crystal; symmetry; case; theory; electronic density of states near the Fermi level (within about 0.2 eV) [states/eV per atom]; spin polarization near the Fermi level [%]; largest local magnetic moment (spin contribution) [Bohr magnetons]; ΔE vs. the undeformed cell [meV atom⁻¹]; uniaxial normal stress (compression negative) [GPa]
HfTiVSe6; Cm, no. 8; uniaxially strained by +1.5% along [010]; BEEF-vdW; 0.510; 78.14; 1.273; 1.414; 1.258